DFT results

At the hybrid DFT (HSE06) level, Al on Si's site next to Zn on Si's site in diamond cubic Si [Fd-3m] (charge 0, spin 1/2, about Cs symmetry, nucleus: Si with 4 Si at 2.35 to 2.36 Å, 3.8 Å from the atom with the most spin, mean of 2 alike) (remark: the cell is far too small for this state) shows a site spin magnetisation (Voronoi-cell integration) of 0.024 electrons, a s-orbital spin population in the atom's PAW sphere of 0.001 electrons, an atomic p spin population ρp (PAW sphere) of 0.011 electrons and a d-projected spin magnetization within the atom's PAW sphere of 0.001 electrons.
According to PBEsol on HSE06 geometries, copper at the silicon position (Cu(Si)) in 4H-silicon carbide (4H polytype, charge -2, spin 1/2, on the hexagonal site of Si, about Cs symmetry, nucleus: Si with 4 C at 1.81 to 1.91 Å, 3.08 Å from the atom with the most spin, mean of 2 alike) has a site spin magnetisation (Voronoi-cell integration) of 0.005 electrons.
At the hybrid DFT (HSE06) level, fluorine at the oxygen position next to fluorine at the oxygen position (F(O)–F(O)) in baddeleyite-type hafnia (charge -1, spin 1/2, on the O site with 3 Hf at a mean 2.08 Å and the O site with 3 Hf at a mean 2.08 Å, about C1 symmetry, nucleus: F with 2 Hf at 2.16 to 2.17 Å, 1 F at 2.28 Å and 2 O at 2.44 to 2.47 Å, part of the defect, 2.96 Å from the atom with the most spin) shows a site spin magnetisation (Voronoi-cell integration) of 0.007 electrons and an atomic p spin population ρp (PAW sphere) of 0.002 electrons.